When monoclinic TaSbO5 (space group P2/m) is calculated with DFT (PBEsol), the atomic volume is 14 A^3/atom.
When monoclinic Ca2NiNbO6 (space group P21/m) is calculated with PBE+U, the lattice parameter a is 5.461 Å, the b-axis length is 7.764 Å, the c lattice constant is 5.635 Å and the β (conventional cell) is 90.30 °.
When a two-dimensional structure of Sb2STe2 (strained +0.75% along both in-plane axes) is calculated with DFT (PBEsol) (remark: doubtful), the electron affinity is 5.0 eV.
When CuAu-ordered InGaSb2 (space group P-4m2) is calculated with DFT (PBE), the atomic volume is 34 A^3/atom.
We ran DFT (PBE) on a two-dimensional structure of NbWReS6 (uniaxial ΔL/L0 = -0.5% along the in-plane direction orthogonal to a shortest lattice vector) and found that its VBM depth below vacuum is 5.7 eV.
We ran MACE-MPA-0 (machine-learned potential) on orthorhombic AgMnO2 (space group Cmcm) (+1% isotropic strain within the (001) plane) and found that its elastic strain energy is 1.562 meV atom⁻¹ and its half-trace of the in-plane stress tensor (compression negative) is 1.831 GPa.
We ran PBE+D3 on alpha-cristobalite germanium oxide and found that its relative energy vs. the P6222 polymorph is -82.66 meV atom⁻¹.
When sinoite (disilicon dinitride oxide) (+3% isotropic strain within the (100) plane) is calculated with r2SCAN meta-GGA, the conduction-band effective mass is 0.43 m0.
We ran r2SCAN meta-GGA on a two-dimensional structure of lead monoxide (PbO) (cell parameters taken from SnO) and found that its calculated bandgap is 3.6 eV.
We ran rev-vdW-DF2 on monoclinic HfSnS2Se2 (space group Pm) and found that its atomic volume is 25 A^3/atom.
We ran PET-OMat-S+D3(BJ) (machine-learned potential) on orthorhombic Al3P2As (space group Imm2) and found that its softest optical mode frequency at q = 0 (negative if unstable) is 103.0 cm⁻¹.
When monoclinic ordered NiGe0.125Si0.875 (space group Pm) (uniaxial strain ∥ [100]: +4.5%, transverse dimensions constant) is calculated with GFN1-xTB (tight binding) (remark: doubtful: it relaxed to a cell whose proportions differ from the given one's by over 8%), the elastic strain energy is 11.32 meV atom⁻¹ and the uniaxial stress σ (positive in tension) is 5.556 GPa.
We ran DFT (PBE) on La5Sn3 (space group P63/mcm) (on the lattice of La5Bi3) and found that its density of states N(E) averaged over approximately EF ± 0.4 eV is 1.212 states/eV per atom.
When trigonal ScAl4BN6 (space group P3m1) is calculated with DFT (PBEsol), the calculated bandgap is 2.3 eV.
When tetragonal Li2BaGa2 (space group I4/mmm) is calculated with DFT (PBE), the atomic volume is 25 A^3/atom.
We ran PBE0@PBE on rhombohedral RbLi6BiO6 (space group R-3m) (cell parameters taken from KLi6BiO6) and found that its calculated lowest direct bandgap is 3.813 eV.